Compound & Symmetry & Case & Theory & Remark & Density of states within about 0.2 eV of the Fermi level [states/eV per atom] \\
\hline
In2GaTe2Se & P-3m1 & +3% biaxial strain in the (11-20) plane & optPBE-vdW & doubtful & 0.479 \\
In5N4As & Imm2, #44 & - & DFT-LDA & - & 0.098 \\